DFT results

formula  symmetry  system  theory  remark  ⁶¹Ni A-tensor principal value (smallest in magnitude) [MHz]  nickel-61 hyperfine interaction tensor eigenvalue of second-largest magnitude [MHz]  ⁶¹Ni principal hyperfine coupling constant (largest in magnitude) [MHz]  core-polarization contribution to the ⁶¹Ni isotropic hyperfine coupling constant [MHz]
zinc-blende SiGe  F-43m  Ni on Si's site, an ordered alloy, charge -2, spin 1, about C3v symmetry, nucleus: Ni with 4 Ge at 2.33 Å, part of the defect and with the most spin  HSE06 hybrid DFT  transition-metal guests' couplings missed their lab check; much of the isotropic part may be the PAW potential's error; the orbital term is left out, and may be large  9.85  9.85  48.7  53.2